DFT results

Formula  System  Theory  Remark  Difference of the Ta 4f binding energy from that of gaseous TaF5 (the solid's counted from the Fermi level, and the gas's from the vacuum level) [eV]  Core-level Ta 4f binding-energy shift (relative to the mean line inside the electrode) [eV]
amorphous HfO2 between TaN(001) electrodes with 4.8 more O per nm²  Ta atom (bonded to 6 N at 2.20 to 2.28 Å; 4.4 Å into the electrode from the electrode's outer plane) in a stack  r2SCAN ΔSCF  atoms' shifts narrowly missed their lab check; one small model of the interface; the stack has a lower, rebuilt form  -11.88  -0.02